Task: estimate the r2SCAN meta-GGA result for ZrVSb(001) [I4/mmm] (14.3 Å thick).
Answer: surface energy 1.1 J m-2